Computed values

OH-terminated amorphous SiO2 (4.1 OH nm⁻²), reaction [C4H12NSi]* + Ru(chd)(CO)3 → [C4H12NSi]Ru(chd)(CO)2* + CO (Ru(chd)(CO)3 = tricarbonyl(1,3-cyclohexadiene)ruthenium) at a full inhibitor layer of bis(dimethylamino)dimethylsilane (bound by SiMe2(NMe2)2 + H* → SiC4H12N* + C2H7N; 2.1 per nm²), less one molecule per cell,, at a gas pressure of 10 Pa, in a 1.45 nm² simulation cell; transition-state theory on r²SCAN+rVV10 (remark: not checked against measurements; an unconfirmed saddle; one patch of a glass that a learned potential made; the reference layer relaxed to a lower form; the slab has a lower form; with estimated vibrations); log10 of the net rate per site in s⁻¹, ignoring competing reactions (150 °C): -16.2; log10 of the net rate per site in s⁻¹, ignoring competing reactions (250 °C): -13.0; log10 of the net rate per site in s⁻¹, ignoring competing reactions (350 °C): -10.9